Computed values

Compound	Space group	System	Method	Remark	Result	expt.
O6Se2Ti	P21/c	-	GGA-PBEsol	-	median energy of the optical transitions 5.926 eV	-
Rh2AgSn4	R-3m	Fe substituting for Rh, 1 in 8	r²SCAN+rVV10	doubtful	net spin moment of the cell 2.005 μB	-
BaO (barium oxide)	P42/mnm	-	HSE	-	lattice constant c 4.335 Å; density 4.701 g/cm³; mean distance to the nearest neighbour 2.560 Å; mean distance from Ba to its 4 nearest neighbours 2.566 Å	BaO (rock salt, Fm-3m): density = 5.992 g/cm³ (298 K, X-ray density)
Pd4V3	P6/mmm	-	GGA-PBEsol	-	density of states within about 0.4 eV of the Fermi level 0.889 states/eV per atom	-
CoFe5GeMn	Pm	-	HSE	-	magnetic moment 2.5 μB/atom	-
AgIr3Sc4	R-3m	Ag_Ir^0 center (14-fold site), 32-atom cell	HSE	-	density of states within about 0.4 eV of the Fermi level 0.402 states/eV per atom	-
Li3PS4 (lithium thiophosphate)	Pmn21	P_S^0 center (site 1 of 3), 32-atom cell	WC	-	net spin moment of the cell 1 μB; largest spin moment on one atom 0.277 μB	-
Co2La	P6/mmm	-	PBEsol+SOC	-	magnetic moment 0.4 μB/atom	-
Cd2O5U	C2/c	N_O center (site 2 of 3), 1 in 20	r²SCAN	-	net spin moment of the cell 1 μB; largest spin moment on one atom 0.542 μB	-
CuIrS2(100) slab	P21/m	11.8 Å film	GGA-PBEsol	-	surface energy 0.7 J/m2	-
ilmenite cadmium metastannate	R-3	Be_Sn center, 1 in 8	GGA-PBEsol	-	substitution energy 3.3 eV	-
AgCu5Zn4	P4/mmm	(110) surface, 6.2 Å film	GAM	doubtful: the cells may differ in a second way, such as a distortion that only some of them made, so their differences needn't come from the stated change	density of states within about 0.2 eV of the Fermi level 0.326 states/eV per atom	-
CoGe3Ti4(101) slab	I4/mcm	4.4 Å film	GGA-PBEsol	-	work function 4.3 eV	-
Li2O (lithium oxide)	P42/mnm	(001) surface plane, 9.2 Å film	DFT-LDA	-	theoretical smallest direct gap 3.244 eV	-
Ag5Ca4Mg	P4/mmm	-	vdW-DF2	-	density of states within about 0.4 eV of the Fermi level 0.579 states/eV per atom	-
Sn2Se3	P-3m1	-	DFT-LDA	-	density of states within about 0.2 eV of the Fermi level 0.392 states/eV per atom	-
ZrSi2-type hafnium digermanide	-	-	r²SCAN	-	density of states within about 0.2 eV of the Fermi level 0.281 states/eV per atom	-
Ir2Mo(001) slab	I41/amd	17.3 Å film	HSE	-	work function 5.2 eV	-
InSSe2Y4	I4/mmm	-	WC	doubtful: it includes the strain energy of another functional's geometry	energy of mixing from Y4InSe3 and Y4InS3 in the I4/mmm structure 1.670 meV/atom	-
K2MgH4Cr2O10	P-1	As substituting for O (site 3 of 5), 1 in 20	LDA+U	-	net spin moment of the cell 1.001 μB; largest spin moment on one atom 0.276 μB	-
CeSn(10-10) slab	P63/mmc	15.1 Å film	GGA-PBEsol	-	surface energy 0.6 J/m2	-
CoFe4Ni15	P4/mmm	Al_Fe center (site 1 of 2), 12.5% Al	r²SCAN+rVV10	-	density of states within about 0.4 eV of the Fermi level 0.682 states/eV per atom; spin polarisation near the Fermi level -59.69 %; net spin moment of the cell 46.3 μB; largest spin moment on one atom 3.238 μB	-
O4TiW(110) slab	I41md	7.1 Å film	r²SCAN	doubtful	work function 4.6 eV	-
CuO (cupric oxide)	I4/m	-	r²SCAN	-	density of states within about 0.4 eV of the Fermi level 0.539 states/eV per atom	-